DFT results

crystal, system, method, quadrupole coupling eQVzz/h of ⁶⁹Ga [MHz], net spin on the atom (in its Voronoi cell) [electrons]
wurtzite GaN, "Mn_Ga-P_N complex, charge 0, spin 2, about C3v symmetry, nucleus: Ga with 4 N at 1.94 to 2.01 Å, 4.65 Å from the atom with the most spin", r2SCAN on HSE06 geometries, 12.2, 0.001